Calculated properties

Calculations on Al3AuZr12 (space group No. 123) with r2SCAN yield a bare Drude plasma energy of 3.12 eV, a smallest eigenvalue of the unscreened plasma frequency tensor of 2.92 eV, a lowest volume plasmon energy E_p of 15.95 eV, a plasmonic FOM (−Re ε/Im ε) at 633 nm of 0.19, a total solar absorptance of an opaque surface of 37 % and a visible transmittance T_vis at a film thickness of 10 nm of 21 %.

Calculations on ScWB4 (space group P6/mmm) with r2SCAN yield a bare Drude plasma energy of 6.13 eV, a smallest eigenvalue of the unscreened plasma frequency tensor of 5.40 eV, a lowest volume plasmon energy E_p of 22.50 eV, a plasmonic FOM (−Re ε/Im ε) at 633 nm of 0.06, a total solar absorptance of an opaque surface of 39 % and a visible transmittance T_vis at a film thickness of 10 nm of 22 %.

With r2SCAN, we obtain for Sn5Ga3 (space group No. 123) a bare Drude plasma energy of 10.77 eV, a smallest eigenvalue of the unscreened plasma frequency tensor of 10.49 eV, a lowest volume plasmon energy E_p of 13.47 eV, a plasmonic FOM (−Re ε/Im ε) at 633 nm of 2.7, a total solar absorptance of an opaque surface of 11 % and a visible transmittance T_vis at a film thickness of 10 nm of 13 %.

With r2SCAN, we obtain for ZnPd2 (space group No. 139) a bare Drude plasma energy of 6.79 eV, a plasmonic FOM (−Re ε/Im ε) at 633 nm of 0.54, a total solar absorptance of an opaque surface of 34 %, a visible transmittance T_vis at a film thickness of 10 nm of 30 %, a width of the energy range where the principal components of Re ε differ in sign of 0.00 eV and an average interband ε₂ between 800 and 2500 nm of 17.

Calculations on CaMgIn (space group P-62m) with r2SCAN yield a bare Drude plasma energy of 3.41 eV, a smallest eigenvalue of the unscreened plasma frequency tensor of 1.16 eV, a lowest volume plasmon energy E_p of 11.09 eV, a plasmonic FOM (−Re ε/Im ε) at 633 nm of 0.56, a total solar absorptance of an opaque surface of 34 % and a visible transmittance T_vis at a film thickness of 10 nm of 25 %.

With r2SCAN, we obtain for SrY3Zn4 (space group P4/mmm) a bare Drude plasma energy of 3.98 eV, a smallest eigenvalue of the unscreened plasma frequency tensor of 3.45 eV, a lowest volume plasmon energy E_p of 12.26 eV, a total solar absorptance of an opaque surface of 45 %, a visible transmittance T_vis at a film thickness of 10 nm of 28 % and a width of the energy range where the principal components of Re ε differ in sign of 0.00 eV.

With r2SCAN, we obtain for Ga3Rh2Sc3Ge (space group No. 189) a bare Drude plasma energy of 3.55 eV, a smallest eigenvalue of the unscreened plasma frequency tensor of 3.37 eV, a lowest volume plasmon energy E_p of 14.84 eV, a total solar absorptance of an opaque surface of 43 %, a visible transmittance T_vis at a film thickness of 10 nm of 21 % and a width of the energy range where the principal components of Re ε differ in sign of 0.00 eV.

Calculations on SrPdAg4 (space group F-43m) with r2SCAN yield a bare Drude plasma energy of 4.90 eV, a lowest volume plasmon energy E_p of 6.87 eV, an onset of interband transitions of 0.48 eV, a plasmonic FOM (−Re ε/Im ε) at 633 nm of 1.0, a total solar absorptance of an opaque surface of 32 % and a visible transmittance T_vis at a film thickness of 10 nm of 42 %.